Relaxed structures from a DFT study of interstitial O near the interface of amorphous HfO2 on amorphous InGa3Zn2O8

They can include metastable forms and reference structures, such as a clean host or a free molecule. Learned potentials proposed many of the starting structures, and made any amorphous part.

A periodic cell (Ga30Hf40In10O161Zn20), relaxed in r2SCAN:
261
Lattice="11 0 0 0 11 0 0 0 25.96" pbc="T T T"
O 6.225 8.449 0.016
Ga 0.859 4.852 0.147
O 7.906 1.861 0.402
O 0.649 1.399 0.476
Ga 1.783 9.398 0.559
O 4.323 0.014 0.688
O 4.488 5.768 0.75
O 10.268 5.867 0.94
O 0.395 8.184 0.888
O 3.407 8.479 0.909
Zn 4.804 1.917 0.996
O 7.77 10.006 1.224
In 9.859 2.543 1.262
O 1.809 5.538 1.642
O 7.165 5.866 1.686
Zn 7.058 7.993 1.746
In 9.825 9.792 1.808
Zn 7.301 0.758 1.923
O 1.084 10.402 1.978
Zn 5.659 4.62 2.058
Ga 4.49 9.783 2.1
Ga 1.452 1.309 2.197
O 3.179 2.062 2.213
O 6.094 2.696 2.262
Ga 0.504 6.796 2.256
O 8.951 7.791 2.367
O 9.374 0.86 2.492
O 0.626 3.08 2.482
In 3.454 6.787 2.456
O 8.909 3.799 2.646
Ga 8.864 5.683 2.556
Zn 2.624 3.874 2.743
O 5.228 8.096 2.861
O 5.814 0.038 3.04
O 1.719 7.869 3.145
O 4.218 4.954 3.403
O 3.371 10.198 3.509
Zn 7.485 2.97 3.612
O 10.578 5.87 3.576
Zn 4.105 1.058 3.716
Ga 1.529 9.671 3.75
Ga 0.153 4.147 3.961
O 10.313 9.633 3.979
O 1.18 0.767 4.104
O 8.151 6.07 4.325
In 10.089 0.796 4.527
In 9.053 7.966 4.517
O 1.891 4.357 4.608
Ga 6.743 10.623 4.564
Ga 5.418 7.861 4.726
O 7.076 8.858 4.759
O 3.482 6.955 4.894
O 8.036 0.929 4.987
O 10.251 2.984 5.065
O 6.635 3.546 5.182
Ga 3.479 5.101 5.197
O 3.684 2.004 5.28
Ga 7.213 5.2 5.595
O 1.624 9.332 5.61
O 5.857 6.411 5.745
O 5.852 0.272 6.025
In 1.916 1.258 6.04
Zn 5.056 2.913 6.21
Ga 2.768 8.055 6.167
O 4.582 8.705 6.387
O 9.743 7.911 6.477
O 10.817 0.332 6.578
Zn 0.017 9.328 6.698
Ga 7.464 1.139 6.797
Ga 10.444 3.404 6.835
O 4.061 4.54 6.871
Ga 4.741 10.389 7.16
O 1.058 2.659 7.336
O 7.942 5.207 7.312
O 10.54 5.157 7.309
O 3.03 0.026 7.417
Zn 5.665 7.248 7.434
O 6.307 2.337 7.609
O 9.086 2.319 7.594
Ga 9.127 6.63 7.645
O 2.039 7.437 7.735
O 8.307 10.767 7.81
Ga 9.93 0.628 8.228
O 7.412 7.659 8.241
Zn 0.941 5.879 8.292
In 7.69 3.614 8.699
O 0.391 9.823 8.677
O 5.778 10.41 8.661
Ga 4.203 4.669 8.802
O 4.554 6.661 8.903
Ga 7.452 9.425 8.877
Ga 2.194 10.338 8.916
Zn 1.777 2.659 9.038
Zn 5.467 1.546 9.21
O 3.773 2.866 9.164
O 10.212 6.907 9.23
Ga 2.862 7.393 9.47
O 6.007 4.62 9.614
O 2.38 5.462 9.614
O 3.468 9.184 9.58
O 1.952 0.777 9.986
Ga 10.725 8.691 10.031
O 9.92 1.01 10.057
O 7.188 2.046 10.1
O 8.951 9.334 10.145
In 6.329 6.64 10.206
O 8.874 4.16 10.456
O 6.431 8.823 10.5
O 1.351 7.838 10.614
Ga 9.565 5.87 10.693
Ga 4.878 9.897 10.677
O 4.853 0.719 10.818
O 1.139 3.144 10.774
Ga 8.313 0.922 11.023
Zn 0.499 0.442 11.16
In 3.313 1.997 11.226
O 8.156 6.855 11.196
Ga 1.852 4.804 11.43
Zn 7.224 3.463 11.561
O 3.55 4.022 11.704
O 10.984 5.324 11.699
Ga 7.958 8.798 11.7
O 5.071 6.685 11.876
O 0.09 9.598 11.864
In 10.269 3.139 12.021
O 7.688 10.671 12.214
O 4.515 9.369 12.387
O 8.345 2.094 12.511
Ga 4.744 5.062 12.537
Ga 1.142 8.033 12.504
O 10.962 1.284 12.825
O 2.115 6.315 12.829
O 2.79 0.918 12.924
O 6.257 4.14 12.986
Zn 5.689 8.062 13.191
O 1.283 3.714 13.337
O 10.591 7.401 13.412
O 7.593 8.235 13.391
Zn 10.364 10.395 13.467
Zn 3.452 10.21 13.634
O 9.705 4.189 13.815
Hf 0.248 5.51 13.881
Hf 7.405 0.795 14.081
Hf 1.547 1.926 14.099
O 2.107 8.608 14.066
O 4.304 5.228 14.385
Zn 8.924 7.435 14.533
O 5.716 2.016 14.691
Hf 3.18 6.909 14.712
O 8.915 10.661 14.727
Hf 5.751 4.005 15.048
O 4.917 7.93 14.966
O 0.539 10.796 15.042
O 8.452 2.123 15.333
O 6.115 10.6 15.254
O 1.664 5.652 15.371
O 3.02 2.42 15.487
O 3.296 10.557 15.53
O 7.341 5.045 15.61
O 10.076 5.935 15.623
O 0.375 2.202 15.744
Hf 9.147 4.062 15.82
Hf 9.935 0.837 16.091
Hf 4.594 0.971 16.096
O 7.948 7.857 16.148
Hf 1.558 9.448 16.148
Hf 6.166 8.844 16.41
O 2.702 7.658 16.6
O 10.996 8.092 16.693
O 5.4 3.94 17.031
Hf 1.828 2.977 17.139
O 10.967 4.109 17.063
Hf 0.697 6.197 17.088
O 10.132 10.363 17.473
O 5.946 1.2 17.585
O 5.487 7.17 17.551
O 8.449 4.25 17.735
Hf 9.135 8.474 17.722
Hf 6.858 5.606 17.801
O 9.52 1.82 17.862
O 3.493 1.854 17.875
O 4.94 9.702 17.902
O 7.496 9.688 17.868
O 2.146 10.066 17.895
O 2.195 4.801 18.012
Hf 3.691 8.063 18.429
O 1.044 1.76 18.541
O 8.251 6.825 18.669
Hf 5.266 2.822 18.789
Hf 10.072 3.628 18.904
O 10.764 5.739 18.913
O 1.66 7.484 18.975
Hf 10.079 0.401 19.224
Hf 6.404 10.925 19.178
Hf 2.677 0.478 19.302
O 6.113 4.723 19.433
O 10.136 8.41 19.521
O 3.846 6.428 19.656
O 6.913 2.069 19.77
Hf 1.789 5.593 19.92
O 4.625 0.921 19.973
O 3.266 9.406 20.084
O 8.364 10.779 20.073
O 0.773 10.774 20.172
O 0.743 3.87 20.335
O 8.89 4.519 20.292
O 9.877 2.055 20.424
O 4.173 3.435 20.419
Hf 9.475 6.492 20.448
Hf 0.97 8.754 20.497
O 6.122 9.719 20.868
O 2.362 1.568 21.122
Hf 7.576 3.276 21.229
Hf 4.737 5.319 21.175
O 0.418 6.766 21.264
O 8.014 7.625 21.287
Hf 0.557 2.24 21.523
O 2.667 5.583 21.743
Hf 8.076 9.57 21.718
Hf 4.372 9.045 21.868
O 10.295 9.37 21.884
Hf 4.188 2.007 21.99
O 6.629 4.912 21.981
O 5.255 7.169 22.017
O 2.286 8.432 22.131
O 6.205 2.169 22.481
O 9.147 5.756 22.529
O 4.268 10.968 22.531
O 8.716 2.779 22.826
O 4.231 3.965 22.898
Hf 7.212 6.671 22.966
O 0.518 3.418 23.128
Hf 1.635 6.76 23.067
O 0.413 0.901 23.228
O 8.668 10.658 23.35
O 7.066 8.724 23.396
Hf 10.644 10.105 23.675
Hf 9.698 4.303 23.78
O 3.165 1.71 24.006
O 0.403 8.209 24.005
O 4.219 8.934 24.027
Hf 7.084 2.234 24.331
O 3.075 6.353 24.42
O 0.283 5.776 24.479
O 5.763 5.977 24.476
Hf 3.954 10.879 24.573
O 6.091 0.344 24.696
Hf 1.269 2.115 24.691
O 7.974 4.047 24.83
Hf 4.122 4.478 24.778
O 8.381 6.798 24.781
O 1.929 10.393 24.999
Hf 7.502 9.925 25.054
O 8.544 1.032 25.291
O 5.402 3.027 25.405
Hf 10.178 7.353 25.372
Hf 4.604 7.465 25.36
O 9.592 9.404 25.41
O 10.63 3.495 25.529
O 2.306 3.802 25.457
Zn 7.23 5.51 25.79

A periodic cell (Ga30Hf40In10O161Zn20), relaxed in r2SCAN:
261
Lattice="11 0 0 0 11 0 0 0 25.96" pbc="T T T"
O 6.283 8.266 0.042
O 7.883 1.096 0.069
Ga 0.902 4.873 0.087
O 2.323 0.806 0.172
O 4.966 10.869 0.596
O 0.561 8 0.727
Zn 4.869 1.873 0.845
O 4.529 5.654 0.759
O 10.257 5.832 0.89
O 3.552 8.312 0.948
In 9.707 2.181 0.951
Ga 1.89 9.221 1.157
O 7.536 9.828 1.543
O 1.82 5.476 1.648
O 7.228 5.752 1.688
Zn 7.109 7.819 1.77
In 9.623 9.821 1.838
Zn 7.145 0.76 1.872
O 0.616 10.449 1.927
Zn 5.693 4.553 2.11
Ga 4.614 9.803 2.086
O 3.395 2.091 2.162
O 0.664 2.588 2.205
Ga 0.461 6.738 2.193
Ga 1.814 1.004 2.255
O 6.178 2.576 2.38
O 9.116 7.729 2.371
O 9.128 3.642 2.525
Zn 2.582 3.809 2.508
Ga 8.966 5.543 2.462
In 3.497 6.694 2.5
O 9.14 0.867 2.578
O 2.908 10.295 2.641
O 1.665 7.977 2.965
O 5.156 8.115 2.993
O 5.66 0.022 3.218
O 4.2 4.797 3.384
O 10.671 5.654 3.491
Zn 4.742 1.809 3.602
Ga 0.067 3.808 3.608
Zn 7.837 2.79 3.699
Ga 1.279 9.654 3.811
O 10.29 9.612 4.089
O 1.257 0.641 4.171
O 8.218 5.989 4.248
O 1.813 3.897 4.422
In 9.13 7.858 4.514
In 10.114 0.743 4.554
Ga 6.791 10.606 4.577
O 3.147 6.639 4.843
Ga 5.602 7.898 4.762
O 7.213 8.85 4.755
O 8.043 0.925 5.031
O 10.173 2.888 4.968
O 6.706 3.499 5.077
Ga 3.289 4.809 5.118
O 3.888 2.116 5.238
Ga 7.245 5.157 5.515
O 1.657 9.2 5.576
O 5.862 6.362 5.667
In 2.098 1.38 5.936
O 5.907 0.139 6.089
Ga 2.723 7.841 6.112
Zn 5.177 3.028 6.29
O 4.539 8.59 6.274
O 9.788 7.838 6.474
O 10.817 0.29 6.59
Ga 10.464 3.354 6.732
Zn 0.046 9.299 6.697
Ga 7.465 1.055 6.842
O 4.007 4.529 6.847
Ga 4.726 10.261 7.148
O 1.123 2.682 7.228
O 3.045 0.008 7.332
O 10.52 5.081 7.306
O 7.916 5.174 7.259
Zn 5.663 7.088 7.411
O 6.35 2.303 7.621
O 9.127 2.292 7.58
Ga 9.122 6.575 7.636
O 2.001 7.385 7.734
O 8.308 10.719 7.861
Ga 9.942 0.584 8.229
O 7.396 7.605 8.22
Zn 0.908 5.827 8.3
In 7.737 3.588 8.691
O 0.386 9.784 8.668
O 5.748 10.317 8.662
Ga 4.163 4.649 8.804
Ga 2.182 10.338 8.838
O 4.534 6.638 8.894
Ga 7.444 9.36 8.893
Zn 1.736 2.638 8.987
O 3.753 2.841 9.136
Zn 5.456 1.541 9.206
O 10.204 6.859 9.219
Ga 2.832 7.375 9.455
O 3.437 9.169 9.523
O 6.006 4.6 9.554
O 2.369 5.437 9.611
O 1.925 0.768 9.917
Ga 10.729 8.664 10.035
O 9.913 0.972 10.056
O 7.186 2.023 10.1
In 6.314 6.603 10.216
O 8.955 9.269 10.157
O 8.871 4.14 10.458
O 6.433 8.789 10.515
O 1.339 7.812 10.62
Ga 4.862 9.868 10.632
O 1.133 3.12 10.737
Ga 9.558 5.854 10.7
O 4.815 0.695 10.781
Ga 8.316 0.904 11.034
Zn 0.509 0.426 11.146
In 3.275 1.98 11.196
O 8.139 6.819 11.209
Ga 1.841 4.772 11.43
Zn 7.206 3.442 11.553
O 3.547 4.007 11.683
O 10.987 5.309 11.69
Ga 7.961 8.766 11.722
O 5.045 6.676 11.869
O 0.102 9.599 11.879
In 10.261 3.138 12.03
O 7.718 10.647 12.232
O 4.486 9.356 12.35
O 8.328 2.088 12.518
Ga 4.71 5.059 12.546
Ga 1.136 8.033 12.514
O 10.944 1.28 12.798
O 2.117 6.314 12.845
O 2.747 0.91 12.896
O 6.246 4.154 12.961
Zn 5.666 8.063 13.185
O 1.273 3.701 13.306
O 10.577 7.39 13.396
O 7.576 8.207 13.411
Zn 10.358 10.42 13.475
Zn 3.455 10.218 13.614
O 9.699 4.212 13.809
Hf 0.257 5.515 13.879
Hf 7.409 0.805 14.103
Hf 1.516 1.909 14.108
O 2.094 8.617 14.077
O 4.317 5.243 14.396
Zn 8.894 7.388 14.559
O 5.713 2.043 14.697
Hf 3.176 6.919 14.732
O 8.934 10.69 14.758
Hf 5.801 4.04 15.035
O 4.906 7.955 14.971
O 0.564 10.892 15.057
O 6.117 10.621 15.259
O 8.426 2.145 15.354
O 1.667 5.646 15.389
O 2.974 2.414 15.475
O 3.312 10.569 15.509
O 7.388 5.078 15.573
O 10.089 5.961 15.618
O 0.283 2.329 15.705
Hf 9.187 4.068 15.831
Hf 9.93 0.89 16.128
Hf 4.588 1.007 16.097
Hf 1.56 9.493 16.141
O 7.937 7.87 16.187
Hf 6.161 8.874 16.43
O 2.674 7.682 16.615
O 10.983 8.146 16.697
O 5.428 4.006 17.015
Hf 1.822 3.069 17.122
O 10.974 4.181 17.107
Hf 0.695 6.255 17.098
O 10.124 10.414 17.503
O 5.933 1.236 17.586
O 5.469 7.212 17.558
O 8.461 4.316 17.721
Hf 9.13 8.531 17.747
Hf 6.874 5.666 17.799
O 3.502 1.942 17.856
O 9.497 1.857 17.901
O 4.93 9.739 17.919
O 7.49 9.738 17.885
O 2.147 10.13 17.87
O 2.197 4.89 18.041
Hf 3.673 8.121 18.442
O 1.057 1.848 18.488
O 8.238 6.9 18.714
Hf 5.267 2.897 18.778
Hf 10.07 3.679 18.926
O 10.759 5.84 18.938
O 1.644 7.577 19.009
Hf 6.361 10.971 19.206
Hf 9.984 0.405 19.285
Hf 2.658 0.568 19.27
O 6.121 4.803 19.425
O 10.117 8.546 19.573
O 3.836 6.531 19.713
O 6.904 2.157 19.751
Hf 1.755 5.67 19.947
O 4.615 0.983 19.954
O 3.215 9.47 20.085
O 8.262 10.859 20.14
O 0.742 10.855 20.16
O 0.724 3.944 20.343
O 8.87 4.585 20.263
O 9.876 2.098 20.434
O 4.183 3.531 20.405
Hf 9.438 6.576 20.476
Hf 0.97 8.848 20.51
O 6.058 9.771 20.922
O 2.376 1.69 21.018
Hf 7.549 3.368 21.218
Hf 4.715 5.394 21.216
O 0.378 6.902 21.304
O 8.029 7.764 21.369
Hf 0.563 2.267 21.508
O 2.616 5.69 21.782
Hf 4.312 9.095 21.873
Hf 8.008 9.726 21.884
Hf 4.176 2.064 21.965
O 6.62 5 21.976
O 10.042 9.694 22.023
O 5.25 7.241 22.125
O 2.249 8.537 22.17
O 6.21 2.213 22.435
O 9.134 5.745 22.469
O 4.152 10.992 22.491
O 8.693 2.88 22.834
O 4.231 4.037 22.865
Hf 7.243 6.721 22.99
O 0.634 0.815 23.066
O 0.411 3.404 23.142
Hf 1.604 6.878 23.101
O 8.452 0.065 23.594
O 7.235 8.754 23.59
O 3.155 1.786 23.852
Hf 9.652 4.394 23.881
Hf 10.428 10.404 23.899
O 0.264 8.417 24.006
O 4.191 9.011 24.093
Hf 7.261 2.008 24.218
O 6.015 0.313 24.369
O 3.062 6.34 24.427
Hf 4.022 0.006 24.541
O 0.29 5.838 24.452
O 5.789 5.905 24.489
Hf 1.172 2.084 24.646
O 8.484 6.412 24.742
Hf 4.145 4.407 24.778
O 8.131 3.712 25.115
O 5.475 2.948 25.331
Hf 4.588 7.429 25.319
Hf 7.27 9.978 25.319
O 10.705 0.884 25.437
Hf 10.146 7.43 25.354
O 2.328 3.758 25.469
O 10.753 3.459 25.584
O 9.314 9.345 25.554
O 2.147 10.443 25.558
Zn 7.187 5.281 25.767

A periodic cell (Ga30Hf40In10O161Zn20, charge -1, net moment 1 μB), relaxed in r2SCAN:
261
Lattice="11 0 0 0 11 0 0 0 25.96" pbc="T T T"
O 6.289 8.369 0.01
Ga 0.882 4.832 0.16
O 1.795 1.359 0.407
Ga 1.79 9.358 0.542
O 4.5 5.746 0.738
O 4.362 10.988 0.652
O 0.578 7.987 0.76
O 10.263 5.807 0.938
O 3.447 8.471 0.911
Zn 4.725 1.91 1
In 9.62 2.346 0.977
O 7.63 9.921 1.396
O 1.822 5.461 1.684
O 7.183 5.851 1.7
Zn 7.189 0.816 1.776
Zn 7.084 7.942 1.78
In 9.747 9.831 1.798
O 0.959 10.371 1.912
O 6.207 2.64 2.146
Zn 5.68 4.585 2.066
Ga 4.489 9.777 2.083
Ga 1.559 1.273 2.243
Ga 0.481 6.75 2.24
O 0.564 2.891 2.34
O 9.076 7.76 2.331
O 3.298 2.079 2.385
In 3.449 6.778 2.434
O 9.284 0.855 2.463
O 8.925 3.682 2.523
Ga 8.906 5.569 2.494
Zn 2.655 3.871 2.69
O 5.206 8.078 2.875
O 5.757 0.035 3.06
O 1.675 7.836 3.145
O 4.247 4.946 3.397
O 3.285 10.19 3.425
O 10.596 5.737 3.536
Zn 7.546 2.893 3.591
Ga 1.457 9.636 3.719
Zn 4.129 0.98 3.819
Ga 0.148 3.99 3.804
O 10.3 9.638 3.989
O 1.182 0.722 4.101
O 8.18 6.016 4.27
In 10.082 0.796 4.471
O 1.881 4.223 4.541
In 9.075 7.917 4.47
Ga 6.782 10.594 4.502
Ga 5.433 7.847 4.713
O 7.108 8.827 4.708
O 3.438 6.897 4.898
O 8.036 0.927 4.961
O 10.235 2.942 5.018
O 6.622 3.525 5.113
Ga 3.426 5.048 5.16
O 3.697 1.901 5.388
Ga 7.217 5.173 5.538
O 1.611 9.312 5.592
O 5.882 6.403 5.721
O 5.891 0.195 6.002
In 1.89 1.189 6.056
Ga 2.749 8.029 6.147
Zn 5.061 2.922 6.195
O 9.74 7.882 6.444
O 4.574 8.676 6.351
O 10.806 0.317 6.56
Zn 10.998 9.316 6.676
Ga 7.457 1.101 6.77
Ga 10.449 3.394 6.78
O 4.047 4.532 6.844
Ga 4.743 10.362 7.132
O 1.048 2.639 7.316
O 10.535 5.135 7.299
O 7.935 5.185 7.267
Zn 5.662 7.215 7.414
O 3.024 10.96 7.421
O 6.312 2.313 7.581
O 9.09 2.313 7.562
Ga 9.118 6.607 7.615
O 2.031 7.438 7.734
O 8.308 10.752 7.806
Ga 9.926 0.63 8.211
O 7.405 7.641 8.235
Zn 0.924 5.881 8.284
O 5.768 10.388 8.645
In 7.696 3.599 8.669
O 0.385 9.812 8.666
Ga 4.197 4.663 8.78
O 4.547 6.65 8.889
Ga 7.446 9.412 8.87
Ga 2.19 10.309 8.93
Zn 1.765 2.657 9.019
Zn 5.46 1.534 9.184
O 3.765 2.865 9.15
O 10.198 6.899 9.205
Ga 2.852 7.38 9.469
O 6.011 4.616 9.581
O 2.368 5.462 9.605
O 3.459 9.163 9.618
O 1.945 0.773 9.97
O 9.909 1.006 10.042
Ga 10.715 8.69 10.022
O 7.181 2.037 10.08
O 8.946 9.322 10.144
In 6.323 6.636 10.197
O 8.865 4.159 10.435
O 6.433 8.824 10.499
O 1.328 7.836 10.608
Ga 9.555 5.871 10.674
Ga 4.879 9.894 10.684
O 4.836 0.719 10.794
O 1.13 3.142 10.757
Ga 8.308 0.925 11.021
Zn 0.491 0.458 11.149
In 3.3 2.002 11.215
O 8.147 6.85 11.192
Ga 1.839 4.801 11.426
Zn 7.202 3.466 11.531
O 3.542 4.033 11.688
O 10.978 5.334 11.68
Ga 7.959 8.795 11.706
O 5.065 6.705 11.868
O 0.089 9.62 11.865
In 10.255 3.156 12.018
O 7.699 10.673 12.219
O 4.548 9.403 12.409
O 8.328 2.108 12.499
Ga 4.72 5.084 12.532
Ga 1.134 8.055 12.501
O 10.949 1.302 12.81
O 2.112 6.336 12.824
O 2.772 0.938 12.92
O 6.231 4.146 12.951
Zn 5.692 8.067 13.212
O 1.274 3.729 13.317
O 10.583 7.422 13.398
O 7.599 8.231 13.397
Zn 10.366 10.425 13.474
Zn 3.466 10.242 13.642
O 9.694 4.222 13.795
Hf 0.244 5.537 13.868
Hf 7.397 0.811 14.093
Hf 1.527 1.942 14.108
O 2.104 8.639 14.059
O 4.304 5.261 14.38
Zn 8.905 7.43 14.568
O 5.704 2.038 14.691
Hf 3.172 6.94 14.721
O 8.924 10.696 14.739
Hf 5.764 4.036 15.03
O 4.906 7.964 14.98
O 0.551 10.87 15.051
O 8.429 2.151 15.334
O 6.122 10.63 15.272
O 1.651 5.68 15.364
O 2.981 2.436 15.496
O 3.311 10.588 15.531
O 7.349 5.085 15.553
O 10.067 5.974 15.603
O 0.312 2.291 15.718
Hf 9.152 4.09 15.807
Hf 9.924 0.886 16.111
Hf 4.596 1.014 16.122
Hf 1.555 9.491 16.148
O 7.928 7.89 16.185
Hf 6.149 8.887 16.454
O 2.667 7.688 16.604
O 10.974 8.148 16.69
O 5.41 3.957 17
Hf 1.808 3.042 17.145
O 10.955 4.17 17.071
Hf 0.685 6.253 17.087
O 10.114 10.416 17.495
O 5.945 1.222 17.61
O 5.449 7.212 17.55
O 8.428 4.312 17.693
Hf 6.843 5.673 17.787
Hf 9.124 8.524 17.759
O 3.495 1.922 17.883
O 9.487 1.868 17.879
O 4.929 9.74 17.937
O 7.486 9.729 17.914
O 2.162 10.11 17.873
O 2.181 4.883 18.009
O 1.024 1.798 18.496
Hf 3.643 8.13 18.452
O 8.213 6.882 18.695
Hf 5.28 2.873 18.792
Hf 10.035 3.684 18.898
O 10.723 5.825 18.893
O 1.621 7.574 19.006
Hf 10.047 0.446 19.254
Hf 2.679 0.527 19.299
Hf 6.404 10.965 19.255
O 6.051 4.822 19.386
O 10.104 8.49 19.563
O 3.813 6.515 19.693
O 6.918 2.128 19.789
Hf 1.757 5.679 19.928
O 4.633 0.951 19.976
O 3.244 9.465 20.096
O 0.769 10.829 20.136
O 8.354 10.842 20.149
O 8.816 4.55 20.236
O 0.713 3.944 20.267
O 4.197 3.477 20.413
O 9.843 2.12 20.454
Hf 9.441 6.515 20.452
Hf 0.914 8.834 20.576
O 2.371 1.681 21.028
O 6.146 9.766 20.958
Hf 4.726 5.349 21.174
Hf 7.605 3.273 21.298
O 0.376 6.82 21.28
O 8.073 7.714 21.342
Hf 0.556 2.316 21.497
O 2.626 5.615 21.751
Hf 4.371 9.064 21.861
Hf 8.172 9.665 21.864
Hf 4.178 2.023 21.987
O 6.624 4.917 21.964
O 5.304 7.193 22.032
O 10.273 9.561 21.966
O 2.269 8.456 22.158
O 9.121 5.674 22.448
O 6.194 2.15 22.476
O 4.173 10.967 22.49
O 4.24 4.008 22.872
Hf 7.244 6.682 22.944
O 0.568 0.883 23.027
O 8.629 2.834 22.979
O 0.371 3.475 23.092
Hf 1.598 6.793 23.087
O 7.28 8.693 23.535
O 8.666 10.811 23.56
O 3.144 1.733 23.9
Hf 9.625 4.391 23.917
O 0.234 8.221 23.95
Hf 10.696 10.265 23.886
O 4.319 8.953 24.007
Hf 7.042 2.16 24.39
O 3.095 6.396 24.394
O 0.294 5.78 24.502
O 5.799 5.959 24.472
Hf 3.87 10.899 24.535
O 6.011 0.291 24.584
Hf 1.188 2.115 24.622
O 8.495 6.409 24.714
Hf 4.109 4.49 24.754
O 1.92 10.151 24.869
O 8.081 3.797 25.207
Hf 7.452 9.981 25.188
Hf 4.632 7.473 25.335
O 5.382 2.995 25.386
O 2.307 3.862 25.363
Hf 10.152 7.352 25.389
O 10.763 0.826 25.52
O 10.731 3.438 25.572
O 9.499 9.322 25.574
Zn 7.176 5.393 25.805
O 8.004 1.171 25.93
